Computed values

## cubic MgZrRu<sub>4</sub> [No. 216], on the lattice of MgZrFe4
PBEsol+SOC results
density of states within about 0.2 eV of the Fermi level: 0.953 states/eV per atom

## hexagonal AgBaAs [No. 187]
LDA results
energy of formation: -0.79 eV per atom